DFT results

When wurtzite cadmium(II) telluride is calculated with a fit to the RPA's screening (on r2SCAN's bands), the inverse range of the screening is 1.13 Å⁻¹.

We ran a fit to the RPA's screening (on r2SCAN's bands) on double perovskite caesium sodium bismuth chloride and found that its inverse range of the screening is 1.22 Å⁻¹.

We ran a fit to the RPA's screening (on r2SCAN's bands) on F2GaH2N (space group Imm2) and found that its inverse range of the screening is 1.37 Å⁻¹.

We ran a fit to the RPA's screening (on r2SCAN's bands) on BrIZn (space group I2_12_12_1) and found that its inverse range of the screening is 1.18 Å⁻¹.

We ran a fit to the RPA's screening (on r2SCAN's bands) on Br2ClK (space group P2_1/m) and found that its inverse range of the screening is 1.06 Å⁻¹.

When I3NZnZr (space group Pmmn) is calculated with a fit to the RPA's screening (on r2SCAN's bands), the inverse range of the screening is 1.20 Å⁻¹.

When CdGe2S4 (space group I-4) is calculated with a fit to the RPA's screening (on r2SCAN's bands), the inverse range of the screening is 1.23 Å⁻¹.

When AlNa3P2 (space group Ibam) is calculated with a fit to the RPA's screening (on r2SCAN's bands), the inverse range of the screening is 1.09 Å⁻¹.

We ran a fit to the RPA's screening (on r2SCAN's bands) on GeH2NaO (space group R-3m) and found that its inverse range of the screening is 1.08 Å⁻¹.

We ran a fit to the RPA's screening (on r2SCAN's bands) on HRbTe (space group Pmc2_1) and found that its inverse range of the screening is 1.11 Å⁻¹.

When potassium niobium oxide (space group R-3) is calculated with a fit to the RPA's screening (on r2SCAN's bands), the inverse range of the screening is 1.35 Å⁻¹.

We ran a fit to the RPA's screening (on r2SCAN's bands) on La5NaO18Ti5 (space group R3) and found that its inverse range of the screening is 1.44 Å⁻¹.

When Zn2SeBr2 (space group P-4m2) is calculated with a fit to the RPA's screening (on r2SCAN's bands), the inverse range of the screening is 1.21 Å⁻¹.

We ran a fit to the RPA's screening (on r2SCAN's bands) on AgCdCsSe2 (space group Cmme) and found that its inverse range of the screening is 1.20 Å⁻¹.

When KC2N3 (space group P2/c) is calculated with a fit to the RPA's screening (on r2SCAN's bands), the inverse range of the screening is 1.36 Å⁻¹.

We ran a fit to the RPA's screening (on r2SCAN's bands) on BrFSn (space group Pnma) and found that its inverse range of the screening is 1.20 Å⁻¹.

When ordered Sn0.5Ge0.5I2 (space group P2_1) is calculated with a fit to the RPA's screening (on r2SCAN's bands), the inverse range of the screening is 1.12 Å⁻¹.

When Ga3Na3S4 (space group C2/m) is calculated with a fit to the RPA's screening (on r2SCAN's bands), the inverse range of the screening is 1.16 Å⁻¹.

We ran a fit to the RPA's screening (on r2SCAN's bands) on Ba2F6Zn (space group Fm-3m) and found that its inverse range of the screening is 1.45 Å⁻¹.

When thallium bismuth disulfide (space group R3m) is calculated with a fit to the RPA's screening (on r2SCAN's bands), the inverse range of the screening is 1.20 Å⁻¹.

We ran a fit to the RPA's screening (on r2SCAN's bands) on CsCaICl2 (space group Cmcm) and found that its inverse range of the screening is 1.23 Å⁻¹.

We ran a fit to the RPA's screening (on r2SCAN's bands) on Ag2BaTe2 (space group Pnma) and found that its inverse range of the screening is 1.21 Å⁻¹.

We ran a fit to the RPA's screening (on r2SCAN's bands) on LaOPZn (space group R-3m) and found that its inverse range of the screening is 1.32 Å⁻¹.

We ran a fit to the RPA's screening (on r2SCAN's bands) on NaSmSe2 (space group R-3m) and found that its inverse range of the screening is 1.18 Å⁻¹.